DFT results

Q: What does a learned potential, harmonic, on a structure that the potential relaxed and DFT didn't give for Rb₂BaCu (P-3m1)?
A: The wavenumber of the lowest-lying q = 0 optical phonon computed with an ML potential (negative for an unstable mode) is 8 cm-1, the highest Γ-point phonon frequency without LO-TO splitting (machine-learning potential) is 118 cm-1, the MLIP-predicted frequency of the softest cell-doubling mode (negative for an unstable mode) is 3 cm-1, the MLIP minimum phonon frequency ω_min (negative if imaginary, otherwise 0) is 0 cm-1, the maximum phonon frequency (machine-learning potential) is 129 cm-1 and the average vibrational frequency calculated with a machine-learned force field is 61 cm-1.

Task: estimate the a learned potential, harmonic, on a structure that the potential relaxed and DFT didn't result for LiBa₃GaP₂H₂S (Pmm2).
Answer: wavenumber of the lowest-lying q = 0 optical phonon computed with an ML potential (negative for an unstable mode) 34 cm-1, highest Γ-point phonon frequency without LO-TO splitting (machine-learning potential) 1004 cm-1, MLIP-predicted frequency of the softest cell-doubling mode (negative for an unstable mode) 10 cm-1, MLIP minimum phonon frequency ω_min (negative if imaginary, otherwise 0) 0 cm-1, maximum phonon frequency (machine-learning potential) 1098 cm-1 and average vibrational frequency calculated with a machine-learned force field 316 cm-1